First-principles data

- cubic MnTcF6 in Fm-3m: r2SCAN+U formation energy -2.67 eV per atom
- cubic V6PdHg in Pm-3: r2SCAN formation energy 0.01 eV per atom